DFT results

[DFT-r2SCAN] TiNbC2(10-14) in R-3m: E_vac − EF = 3.83 eV
[DFT-r2SCAN] delta′-dititanium nitride(101): E_vac − EF = 2.85 eV
[DFT-r2SCAN] BaRh2Ga3(100) in Cmcm: E_vac − EF = 2.35 eV
[DFT-PBEsol] Ta2NiAs in P21/m, (012) surface, no spin: E_vac − EF = 4.39 eV
[r2SCAN+rVV10] NaCu4Sb2(0001) in R-3m: E_vac − EF = 2.07 eV
[DFT-r2SCAN] hexagonal PtPb(11-20): E_vac − EF = 4.32 eV
[DFT-r2SCAN] ZrPd6Cu in P4/mmm, (201) surface: E_vac − EF = 4.68 eV
[DFT-r2SCAN] Ca2PbGe2 in P4/mbm, (201) surface: E_vac − EF = 3.59 eV
[DFT-r2SCAN] Zr2Ti2N3(31-1) in C2/m: E_vac − EF = 2.97 eV
[r2SCAN+rVV10] FeCo3Al2(11-20) in P-3m1: E_vac − EF = 4.91 eV
[DFT-r2SCAN] Tb2Mg3Ni2(061) in Cmmm, without spin polarization: E_vac − EF = 3.41 eV
[DFT-r2SCAN] Ca3Cu4Si4 in Immm, (013) surface: E_vac − EF = 3.35 eV
[DFT-PBEsol] RhAs (rhodium monoarsenide) in Pnma, (210) slab: E_vac − EF = 4.96 eV
[DFT-r2SCAN] LiMg3Zn in Cmcm, (010) surface: E_vac − EF = 3.44 eV
[DFT-r2SCAN] La5Au2(20-1) in C2/c: E_vac − EF = 3.02 eV
[DFT-r2SCAN] MgZr3Pd12 in P4/mmm, (112) surface: E_vac − EF = 4.37 eV